Calculated properties

## cubic Rb2SiF6 in Fm-3m, +1% uniaxial strain along [001]
DFT (PBEsol) results
calculated band gap E_g: 7.22 eV

## Cd6S3Se2Te in Cm, -1.5% uniaxial strain along [001], other dimensions held
HSE06@PBE results
calculated band gap E_g: 1.36 eV